Computed values

amorphous phase of In-Ga-Zn-O with 1:4:1 cation stoichiometry, O atom (bonded to 1 In and 2 Ga; 3.36 Å from the defect) at an O vacancy (charge +2; the missing O was bonded to 2 Ga and 1 Zn; nearest metals Ga at 1.9 Å, Zn at 2.1 Å, Ga at 2.6 Å, Ga at 3.4 Å and Ga at 3.4 Å) by HSE06 on r2SCAN geometries (remark: such values missed their lab check; a learned potential made the glass; includes a lasting rearrangement of the glass) → ¹⁷O quadrupole coupling constant (C_Q) 4.88 MHz
amorphous phase of In-Ga-Zn-O with 1:2:1 cation stoichiometry, O atom (bonded to 2 Ga and 1 Zn at 1.85 to 1.97 Å), melt-quench model no. 6, without defects by HSE06 on r2SCAN geometries (remark: such values missed their lab check; a learned potential made the glass) → ¹⁷O quadrupole coupling constant (C_Q) 5.70 MHz
amorphous In-Ga oxide (In:Ga = 1:1), O atom (bonded to 2 In and 1 Ga; 3.75 Å from the defect) at interstitial H (charge +1; as a hydroxyl; nearest metals In at 2.7 Å, In at 2.7 Å, In at 2.8 Å, Ga at 3.0 Å and Ga at 3.4 Å) by r2SCAN (remark: such values missed their lab check; a learned potential made the glass) → ¹⁷O quadrupole coupling constant (C_Q) 6.53 MHz, asymmetry parameter η of the electric field gradient tensor 0.07
amorphous In-Ga mixed oxide with a molar In-to-Ga ratio of 1:2, O atom (bonded to 1 In and 2 Ga; 2.59 Å from the defect) at interstitial H (charge -1; as H on metal; nearest metals Ga at 1.7 Å, In at 1.9 Å, In at 2.4 Å, Ga at 2.9 Å and Ga at 3.4 Å) by HSE06 on r2SCAN geometries (remark: such values missed their lab check; a learned potential made the glass; usually not the lowest form at this charge) → ¹⁷O quadrupole coupling constant (C_Q) 5.54 MHz